Computed values

- CuFr5O2Se (#123): r2SCAN+rVV10 mean electron effective mass 0.46 m_e
- Ba3P3O10Br (#19): DFT-r2SCAN mean electron effective mass 0.50 m_e
- Np3BaK4O12 (#229): DFT-r2SCAN mean electron effective mass 3.20 m_e
- ZnAg2Li2F6 (#12): DFT-r2SCAN mean electron effective mass 0.63 m_e
- AgAcOSe (#129): DFT-r2SCAN mean electron effective mass 0.24 m_e
- NaInI2 (R3m): r2SCAN+rVV10 mean electron effective mass 0.85 m_e
- monoclinic lithium indium phosphate: DFT-r2SCAN mean electron effective mass 0.57 m_e
- RbICl4 (#140): r2SCAN+rVV10 mean electron effective mass 1.30 m_e
- RhFe2Br8 (#8): r2SCAN+U+rVV10 mean electron effective mass 29.00 m_e
- AgNpO2(SeO3) (P-1): DFT-r2SCAN mean electron effective mass 16.00 m_e
- Zr2La2O5Te2 (#139): r2SCAN+rVV10 mean electron effective mass 0.83 m_e
- Rb2Po (#225): r2SCAN+rVV10 mean electron effective mass 0.28 m_e
- NaC3O3 (#70): DFT-r2SCAN mean electron effective mass 2.40 m_e
- SnCuLiS3 (#11): DFT-r2SCAN mean electron effective mass 0.60 m_e
- Sr2CoSe3O9 (#2): r2SCAN+U mean electron effective mass 35.00 m_e
- BiAgCa2Se4 (#10): r2SCAN+rVV10 mean electron effective mass 0.30 m_e